Relaxed structures from a DFT study of Ru(C6H6)(chd) adsorbed on Al-terminated RuAl(100) precovered with 22.3 Ru per nm²

They can include metastable forms and reference structures, such as a clean host or a free molecule. Learned potentials proposed many of the starting structures, and made any amorphous part.

A slab (Al72Ru90, net moment 5 μB), relaxed in rev-vdW-DF2 with the first 72 atoms held:
162
Lattice="12.6974 0 0 0 12.6974 0 0 0 30" pbc="T T F"
Al 0 0 6
Al 4.233 0 6
Al 8.465 0 6
Al 2.116 2.116 6
Al 6.349 2.116 6
Al 10.581 2.116 6
Al 0 4.233 6
Al 4.233 4.233 6
Al 8.465 4.233 6
Al 2.116 6.349 6
Al 6.349 6.349 6
Al 10.581 6.349 6
Al 0 8.465 6
Al 4.233 8.465 6
Al 8.465 8.465 6
Al 2.116 10.581 6
Al 6.349 10.581 6
Al 10.581 10.581 6
Ru 2.116 0 7.496
Ru 6.349 0 7.496
Ru 10.581 0 7.496
Ru 0 2.116 7.496
Ru 4.233 2.116 7.496
Ru 8.465 2.116 7.496
Ru 2.116 4.233 7.496
Ru 6.349 4.233 7.496
Ru 10.581 4.233 7.496
Ru 0 6.349 7.496
Ru 4.233 6.349 7.496
Ru 8.465 6.349 7.496
Ru 2.116 8.465 7.496
Ru 6.349 8.465 7.496
Ru 10.581 8.465 7.496
Ru 0 10.581 7.496
Ru 4.233 10.581 7.496
Ru 8.465 10.581 7.496
Al 0 0 8.993
Al 4.233 0 8.993
Al 8.465 0 8.993
Al 2.116 2.116 8.993
Al 6.349 2.116 8.993
Al 10.581 2.116 8.993
Al 0 4.233 8.993
Al 4.233 4.233 8.993
Al 8.465 4.233 8.993
Al 2.116 6.349 8.993
Al 6.349 6.349 8.993
Al 10.581 6.349 8.993
Al 0 8.465 8.993
Al 4.233 8.465 8.993
Al 8.465 8.465 8.993
Al 2.116 10.581 8.993
Al 6.349 10.581 8.993
Al 10.581 10.581 8.993
Ru 2.116 0 10.489
Ru 6.349 0 10.489
Ru 10.581 0 10.489
Ru 0 2.116 10.489
Ru 4.233 2.116 10.489
Ru 8.465 2.116 10.489
Ru 2.116 4.233 10.489
Ru 6.349 4.233 10.489
Ru 10.581 4.233 10.489
Ru 0 6.349 10.489
Ru 4.233 6.349 10.489
Ru 8.465 6.349 10.489
Ru 2.116 8.465 10.489
Ru 6.349 8.465 10.489
Ru 10.581 8.465 10.489
Ru 0 10.581 10.489
Ru 4.233 10.581 10.489
Ru 8.465 10.581 10.489
Al 2.138 6.372 11.95
Al 8.487 8.442 11.95
Al 8.444 0.022 11.952
Al 12.69 0.008 11.967
Al 2.095 2.094 11.951
Al 6.342 2.108 11.967
Al 10.549 2.148 11.969
Al 4.255 4.211 11.95
Al 8.465 4.231 11.986
Al 12.675 4.254 11.951
Al 6.381 6.315 11.966
Al 10.589 6.355 11.966
Al 0.032 8.499 11.967
Al 4.24 8.458 11.966
Al 2.115 10.583 11.986
Al 6.326 10.56 11.95
Al 10.604 10.603 11.951
Al 4.199 12.666 11.968
Ru 2.117 4.235 13.402
Ru 8.464 10.579 13.402
Ru 10.542 0.055 13.468
Ru 4.194 2.062 13.467
Ru 8.426 2.129 13.535
Ru 12.64 2.156 13.468
Ru 6.365 4.191 13.533
Ru 10.566 4.27 13.534
Ru 4.289 6.311 13.463
Ru 8.505 6.331 13.532
Ru 0.04 6.408 13.465
Ru 6.388 8.406 13.463
Ru 2.155 8.483 13.533
Ru 10.637 8.503 13.465
Ru 4.216 10.543 13.533
Ru 0.015 10.622 13.534
Ru 2.076 12.684 13.535
Ru 6.291 12.657 13.467
Al 2.042 2.152 14.813
Al 4.203 4.162 14.812
Al 0.031 4.313 14.811
Al 2.193 6.324 14.812
Al 8.538 8.49 14.811
Al 6.377 10.501 14.811
Al 10.549 10.653 14.813
Al 8.388 12.662 14.812
Al 12.586 0.112 14.895
Al 6.239 2.004 14.894
Al 6.412 6.283 14.946
Al 10.691 6.457 14.889
Al 4.342 8.356 14.887
Al 0.062 8.531 14.949
Al 10.519 2.176 14.953
Al 8.465 4.23 15.003
Al 2.115 10.585 15.004
Al 4.169 12.639 14.952
Ru 3.961 2.146 16.531
Ru 0.027 2.401 16.533
Ru 2.119 4.246 16.464
Ru 4.219 6.094 16.525
Ru 0.266 6.34 16.528
Ru 6.607 8.472 16.525
Ru 10.562 8.722 16.527
Ru 8.461 10.568 16.465
Ru 6.369 12.416 16.532
Ru 10.302 12.666 16.533
Ru 1.796 0.263 16.624
Ru 8.143 1.854 16.625
Ru 6.095 3.914 16.624
Ru 10.839 4.557 16.625
Ru 8.787 6.596 16.623
Ru 2.44 8.218 16.625
Ru 4.486 10.256 16.625
Ru 12.441 10.9 16.624
Ru 8.47 4.226 17.505
Ru 2.118 10.587 17.506
Ru 10.402 2.295 17.574
Ru 6.536 6.161 17.593
Ru 0.184 8.651 17.59
Ru 4.051 12.518 17.578
Ru 12.354 0.345 17.996
Ru 6.008 1.773 18.002
Ru 10.917 6.683 18.018
Ru 4.566 8.133 18.025
Ru 1.946 2.344 18.149
Ru 4.022 4.071 18.146
Ru 0.216 4.425 18.148
Ru 2.299 6.152 18.146
Ru 8.637 8.662 18.145
Ru 6.556 10.387 18.147
Ru 10.364 10.741 18.146
Ru 8.286 12.47 18.149
